Computed values

compound, symmetry, system, method, remark, result, observed
Sr4In2Hg6Sn3Ge5, No. 42, -, HISS, -, "near-Fermi-level density of states (DOS, window half-width ≈ 0.4 eV) 0.205 states/eV per atom", -
Pd7Ge3Si, No. 187, -, DFT-PBEsol, -, "near-Fermi-level density of states (DOS, window half-width ≈ 0.4 eV) 0.426 states/eV per atom", -
Fe3Co2PdNi6, No. 25, -, DFT-r2SCAN, -, "near-Fermi-level density of states (DOS, window half-width ≈ 0.4 eV) 0.595 states/eV per atom; spin polarisation in the vicinity of the Fermi level -54.60 %; maximum site-projected spin moment 3.182 Bohr magnetons", -
TaW3Se8, P-6m2, -1% uniaxial strain along [11-20], GFN1-xTB (tight binding), -, "near-Fermi-level density of states (DOS, window half-width ≈ 0.4 eV) 0.352 states/eV per atom; strain energy per atom 0.966 meV per atom; longitudinal stress in uniaxial tension (+) or compression (−) -1.556 GPa", -
La2Ir4Si4ON, No. 123, -, WC, -, "near-Fermi-level density of states (DOS, window half-width ≈ 0.4 eV) 0.354 states/eV per atom", -
Ti3IrNi3Si5, No. 160, -, optB88-vdW, -, "near-Fermi-level density of states (DOS, window half-width ≈ 0.4 eV) 0.479 states/eV per atom", -
TiV3Si2C6, No. 156, at the lattice parameters of TiMo3Si2C6, DFT-r2SCAN, "doubtful: the average over energy may be far from the value at the Fermi level itself, and can even change the other way", "near-Fermi-level density of states (DOS, window half-width ≈ 0.4 eV) 0.416 states/eV per atom", -
Hf5Zr3N8, P2/m, -, DFT-r2SCAN, -, "near-Fermi-level density of states (DOS, window half-width ≈ 0.4 eV) 0.281 states/eV per atom", -
Si6CSn4Ge, P1, -1% biaxial strain in the (010) plane, DFT (LDA), -, "near-Fermi-level density of states (DOS, window half-width ≈ 0.4 eV) 0.083 states/eV per atom; strain energy per atom 2.405 meV per atom; average in-plane normal stress (+ tensile, − compressive) -1.814 GPa", -
LiZrPdGa, No. 215, at the lattice parameters of LiZrPdAl, r²SCAN+rVV10, -, "near-Fermi-level density of states (DOS, window half-width ≈ 0.4 eV) 0.265 states/eV per atom", -
TiVSn2S8, No. 164, -, r²SCAN+D3(BJ), -, "near-Fermi-level density of states (DOS, window half-width ≈ 0.4 eV) 0.244 states/eV per atom; spin polarisation in the vicinity of the Fermi level 71.53 %; maximum site-projected spin moment 1.265 Bohr magnetons", -
Mn2B, No. 70, "+2.4% shear, axes [001] and [100]", r²SCAN-L, -, "near-Fermi-level density of states (DOS, window half-width ≈ 0.4 eV) 0.996 states/eV per atom", -
TaSn3S2Se6, P3m1, at 1.5 GPa, mBEEF, -, "near-Fermi-level density of states (DOS, window half-width ≈ 0.4 eV) 0.188 states/eV per atom", -
Sn3Ge7Si2, No. 8, "biaxial ε_∥ = +1%, (010) plane", DFT-r2SCAN, -, "near-Fermi-level density of states (DOS, window half-width ≈ 0.4 eV) 0.107 states/eV per atom; strain energy per atom 2.282 meV per atom; average in-plane normal stress (+ tensile, − compressive) 1.487 GPa", -
Gd4Fe3CoSi4, No. 121, -, DFT-PBEsol, -, "near-Fermi-level density of states (DOS, window half-width ≈ 0.4 eV) 0.839 states/eV per atom; spin polarisation in the vicinity of the Fermi level -2.85 %; maximum site-projected spin moment 6.852 Bohr magnetons", -
Fe2Ni9Sn, P4/mmm, -, HISS, -, "near-Fermi-level density of states (DOS, window half-width ≈ 0.4 eV) 0.208 states/eV per atom; spin polarisation in the vicinity of the Fermi level 16.70 %; maximum site-projected spin moment 3.626 Bohr magnetons", -
Au9InSn2, No. 187, "+3% biaxial strain parallel to (0001), zero out-of-plane strain", DFT-PBEsol, -, "near-Fermi-level density of states (DOS, window half-width ≈ 0.4 eV) 0.346 states/eV per atom; average in-plane normal stress (+ tensile, − compressive) 4.814 GPa", -
ZrAuGa, No. 187, -, DFT-r2SCAN, -, "near-Fermi-level density of states (DOS, window half-width ≈ 0.4 eV) 0.309 states/eV per atom", -
LiRuO3, R3c, -, mTASK, -, "near-Fermi-level density of states (DOS, window half-width ≈ 0.4 eV) 0.563 states/eV per atom", -
PdRu6Sn4, No. 156, -, DFT-r2SCAN, -, "near-Fermi-level density of states (DOS, window half-width ≈ 0.4 eV) 0.696 states/eV per atom; spin polarisation in the vicinity of the Fermi level -8.30 %; maximum site-projected spin moment 1.565 Bohr magnetons", -
Au3GaSbBi, No. 11, -, DFT-HSE06, -, "near-Fermi-level density of states (DOS, window half-width ≈ 0.4 eV) 0.281 states/eV per atom", -
Pt4PdCo7, P-1, -, DFT-PBEsol, -, "near-Fermi-level density of states (DOS, window half-width ≈ 0.4 eV) 1.137 states/eV per atom; spin polarisation in the vicinity of the Fermi level -56.00 %; maximum site-projected spin moment 1.785 Bohr magnetons", -
Ti2Cr2CN3, No. 35, +1.5% strain applied along the [001] axis, SCAN+rVV10, -, "near-Fermi-level density of states (DOS, window half-width ≈ 0.4 eV) 0.267 states/eV per atom; maximum site-projected spin moment 2.520 Bohr magnetons", -
Pb4GeSi7, P3m1, at 2 GPa, WC, doubtful: the cell's symmetry or starting geometry may have kept it from a lower structure, "near-Fermi-level density of states (DOS, window half-width ≈ 0.4 eV) 0.418 states/eV per atom", -
Pt4Cu2Se3S3, No. 156, -, DFT-PBEsol, -, "near-Fermi-level density of states (DOS, window half-width ≈ 0.4 eV) 0.369 states/eV per atom", -
HT-TiPtGe, -, "-2.25% biaxial strain parallel to (001), zero out-of-plane strain", BLYP, "doubtful: the average over energy may be far from the value at the Fermi level itself, and can even change the other way", "near-Fermi-level density of states (DOS, window half-width ≈ 0.4 eV) 0.440 states/eV per atom", -
TaV2Ni6Hg3, No. 65, at the lattice parameters of TaV2Ni6Zn3, DFT-PBEsol, -, "near-Fermi-level density of states (DOS, window half-width ≈ 0.4 eV) 0.670 states/eV per atom; G_H 96.58 GPa; E_Hill 264.8 GPa; polycrystalline Poisson's ratio ν (Hill average) 0.371; longitudinal wave speed c_L in a polycrystal 5.713 km/s; polycrystalline transverse sound velocity 2.588 km/s", -
Ta4CoNi, F222, -, DFT-r2SCAN, -, "near-Fermi-level density of states (DOS, window half-width ≈ 0.4 eV) 0.845 states/eV per atom; energy difference ΔE with respect to the Cmme ordered configuration -2.807 meV per atom", -
TaNb2Ni2Al7, No. 8, +3% axial strain along [010] at fixed cross-section, DFT-PBEsol, -, "near-Fermi-level density of states (DOS, window half-width ≈ 0.4 eV) 0.646 states/eV per atom; strain energy per atom 11.49 meV per atom; longitudinal stress in uniaxial tension (+) or compression (−) 8.022 GPa", -
Ti4InAs3, No. 194, -, DFT-HSE06, -, "near-Fermi-level density of states (DOS, window half-width ≈ 0.4 eV) 0.459 states/eV per atom", -
MnGa2BiO8, No. 65, -, r²SCAN+rVV10, -, "near-Fermi-level density of states (DOS, window half-width ≈ 0.4 eV) 0.204 states/eV per atom; spin polarisation in the vicinity of the Fermi level 88.50 %; maximum site-projected spin moment 2.648 Bohr magnetons", -
CrSb2, No. 34, -, r²SCAN+rVV10, -, "near-Fermi-level density of states (DOS, window half-width ≈ 0.4 eV) 0.285 states/eV per atom; maximum site-projected spin moment 2.968 Bohr magnetons", "CrSb2 (marcasite/loellingite type, Pnnm): ordered moment = 1.94 μB (for Cr, 4 K, neutron diffraction)"